Task: estimate the r²SCAN result for La₆FeGa₂ intermetallic in P6̄2m.
Answer: 5d orbital population per La atom (occupied states) 2.3, occupied La 5d band center relative to the Fermi level -1.23 eV, 4f orbital population per La atom (occupied states) 0.1, occupied La 4f band center relative to the Fermi level -0.79 eV, 3d orbital population per Fe atom (occupied states) 6.6 and occupied Fe 3d band center relative to the Fermi level -2.46 eV

Task: estimate the r²SCAN result for Tl₂Mg(SeO₄)₂·6H₂O in P2₁/c.
Answer: 4p orbital population per Se atom (occupied states) 1.4, normalized first moment of the occupied Se 4p projected density of states about the VBM -5.24 eV, 2p orbital population per O atom (occupied states) 5.0 and normalized first moment of the occupied O 2p projected density of states about the VBM -2.88 eV

Q: What does r²SCAN give for EuNi9Ge4 in I4/mcm?
A: The 4s orbital population per Ge atom (occupied states) is 1.4, the occupied Ge 4s band center relative to the Fermi level is -9.73 eV, the 4p orbital population per Ge atom (occupied states) is 3.1 and the occupied Ge 4p band center relative to the Fermi level is -4.41 eV.

Q: What does r2SCAN+rVV10 give for C₈H₁₁FeO₅ in P2₁/m?
A: The 3d orbital population per Fe atom (occupied states) is 5.7, the normalized first moment of the occupied Fe 3d projected density of states about the VBM is -4.33 eV, the 1s orbital population per H atom (occupied states) is 0.7, the normalized first moment of the occupied H 1s projected density of states about the VBM is -4.76 eV, the 2p orbital population per C atom (occupied states) is 2.7 and the normalized first moment of the occupied C 2p projected density of states about the VBM is -4.70 eV.

Task: estimate the r²SCAN result for the hafnium titanium boride HfTiB₃ in Cmcm.
Answer: 5d orbital population per Hf atom (occupied states) 3.0, occupied Hf 5d band center relative to the Fermi level -3.80 eV, 3d orbital population per Ti atom (occupied states) 2.8, occupied Ti 3d band center relative to the Fermi level -1.70 eV, 2p orbital population per B atom (occupied states) 2.6 and occupied B 2p band center relative to the Fermi level -4.23 eV

Task: estimate the r²SCAN result for Zr₂Rh intermetallic in Cmcm.
Answer: 4d orbital population per Zr atom (occupied states) 3.0, occupied Zr 4d band center relative to the Fermi level -2.07 eV, 4d orbital population per Rh atom (occupied states) 8.3 and occupied Rh 4d band center relative to the Fermi level -3.12 eV

Task: estimate the r²SCAN result for the rubidium manganese ruthenium oxide RbMnRu₂O₈ in P1̄.
Answer: 4p orbital population per Rb atom (occupied states) 6.0, normalized first moment of the occupied Rb 4p projected density of states about the VBM -10.16 eV, 3d orbital population per Mn atom (occupied states) 4.9, normalized first moment of the occupied Mn 3d projected density of states about the VBM -3.46 eV, 4d orbital population per Ru atom (occupied states) 5.5 and normalized first moment of the occupied Ru 4d projected density of states about the VBM -5.76 eV

Q: What does r2SCAN+rVV10 give for CuPd5Te8 in F-43m?
A: The 3d orbital population per Cu atom (occupied states) is 9.7, the occupied Cu 3d band center relative to the Fermi level is -3.02 eV, the 4d orbital population per Pd atom (occupied states) is 9.2, the occupied Pd 4d band center relative to the Fermi level is -3.79 eV, the 5s orbital population per Te atom (occupied states) is 1.8 and the occupied Te 5s band center relative to the Fermi level is -11.85 eV.

Q: What does r2SCAN+rVV10 give for the cesium europium chloride Cs₃Eu₂Cl₇ in I4/mmm?
A: The 3p orbital population per Cl atom (occupied states) is 5.6 and the normalized first moment of the occupied Cl 3p projected density of states about the VBM is -5.36 eV.

Q: What does r2SCAN+U give for BaSrFe4O8 in Imm2?
A: The 5p orbital population per Ba atom (occupied states) is 5.9, the normalized first moment of the occupied Ba 5p projected density of states about the VBM is -11.00 eV, the 3d orbital population per Fe atom (occupied states) is 5.8, the normalized first moment of the occupied Fe 3d projected density of states about the VBM is -4.62 eV, the 2p orbital population per O atom (occupied states) is 5.2 and the normalized first moment of the occupied O 2p projected density of states about the VBM is -2.15 eV.

Q: What does r2SCAN+rVV10 give for C₂₆H₂₄Br₂CoN₄O₈ in P1̄?
A: The 2p orbital population per C atom (occupied states) is 2.5, the normalized first moment of the occupied C 2p projected density of states about the VBM is -5.85 eV, the 2p orbital population per O atom (occupied states) is 4.8, the normalized first moment of the occupied O 2p projected density of states about the VBM is -4.50 eV, the 4p orbital population per Br atom (occupied states) is 5.0 and the normalized first moment of the occupied Br 4p projected density of states about the VBM is -3.22 eV.

Q: What does r²SCAN give for dicalcium silicate (Ca₂SiO₄) in P2₁/c?
A: The 3p orbital population per Si atom (occupied states) is 0.9, the normalized first moment of the occupied Si 3p projected density of states about the VBM is -3.31 eV, the 2p orbital population per O atom (occupied states) is 5.3 and the normalized first moment of the occupied O 2p projected density of states about the VBM is -1.73 eV.

Task: estimate the r²SCAN result for La2Cu2In in Cmmm.
Answer: 5d orbital population per La atom (occupied states) 2.3, occupied La 5d band center relative to the Fermi level -1.99 eV, 4f orbital population per La atom (occupied states) 0.2, occupied La 4f band center relative to the Fermi level -1.44 eV, 3d orbital population per Cu atom (occupied states) 9.7 and occupied Cu 3d band center relative to the Fermi level -3.24 eV

Task: estimate the r²SCAN result for Ba2La2ZnW2O12 in R-3.
Answer: 3d orbital population per Zn atom (occupied states) 9.9, normalized first moment of the occupied Zn 3d projected density of states about the VBM -4.00 eV, 5d orbital population per W atom (occupied states) 3.0, normalized first moment of the occupied W 5d projected density of states about the VBM -4.16 eV, 2p orbital population per O atom (occupied states) 5.0 and normalized first moment of the occupied O 2p projected density of states about the VBM -2.14 eV

Task: estimate the r²SCAN result for Co₂PdPt₄Cu intermetallic in P4mm.
Answer: 3d orbital population per Cu atom (occupied states) 9.7 and occupied Cu 3d band center relative to the Fermi level -2.44 eV

Q: What does r2SCAN+rVV10 give for the calcium silver antimonide Ca₂AgSb in Fm3̄m?
A: The 4d orbital population per Ag atom (occupied states) is 9.9, the occupied Ag 4d band center relative to the Fermi level is -5.39 eV, the 5s orbital population per Sb atom (occupied states) is 1.8, the occupied Sb 5s band center relative to the Fermi level is -10.00 eV, the 5p orbital population per Sb atom (occupied states) is 4.7 and the occupied Sb 5p band center relative to the Fermi level is -3.10 eV.